Computed values

* wurtzite-derived Zn₂PN₃: r2SCAN BTE-calculated LTC along the a axis at 300 K using r2SCAN 29.61 W/m-K, b-axis κl at T = 300 K obtained by solving the BTE with the r²SCAN functional 26.88 W/m-K, c-axis phonon thermal conductivity κph at T = 300 K (Boltzmann transport equation, r²SCAN meta-GGA) 33.73 W/m-K, phonon mean free path at 50% cumulative lattice thermal conductivity at 300 K (BTE, r2SCAN) 335.0 nm, κL (avg., isotopically pure, 300 K, r2SCAN-BTE) 31.48 W/m-K, four-phonon scattering fraction for heat-carrying modes at 300 K from the Boltzmann transport equation with r2SCAN 5.3 %
* cubic intermetallic ScCo₄Cd [F4̄3m, #216], double counting: fixed, bands: r2scan, kelvin: 600: r2SCAN+DMFT at 600 K with a fixed double counting (remark: with mostly assumed scattering) paramagnetic DMFT electronic thermal conductivity at 600 K 20.6 W/m-K
* rhombohedral KNaTaWO₆ [R3̄m, #166]: r2SCAN line resistivity at 8 nm linewidth and 300 K (square cross-section, r2SCAN) 42.1 uOhm cm
* monoclinic barium tin oxide BaSnO₂ [P2₁/c, #14]: HSE06 with spin-orbit coupling where it matters, at 300 K HSE06 hole DOS mass 1.66 m_0
* cubic Nb₂O₃F₃ [I2₁3, #199]: r2SCAN+rVV10 volume 16 Å^3/atom
* monoclinic nickel oxide Ni₇O₁₀ [P2/m, #10], temperature: 300: Boltzmann equation in r2SCAN+U mean relative phonon linewidth at 300 K (r2SCAN+U) 0.9 %, coherence fraction κC/κL at 300 K (r2SCAN+U, BTE) 2.85 %
* orthorhombic lanthanum tantalum oxide LaTaO₄ [Pna2₁, #33], temperature: 300: Boltzmann equation in r2SCAN average lattice thermal conductivity at 300 K (r2SCAN) 2.21 W/m-K, lattice thermal conductivity along the least conductive direction at 300 K (BTE, r2SCAN) 1.45 W/m-K, max-to-min anisotropy ratio of the phonon thermal conductivity at 300 K from r²SCAN BTE calculations 2.04, mean phonon Γ/ω (r2SCAN, 300 K) 3.1 %, proportion of κL due to wave-like phonon tunnelling at 300 K (Boltzmann equation, r2SCAN) 33.00 %
* hexagonal magnesium indium germanide Mg₃In₃Ge₂ [P6₃/mcm, #193]: r2SCAN, for the best-conducting or the mean polarisation energy ħω_pl of the lowest plasma resonance (highest-conductivity or mean polarisation) 12.51 eV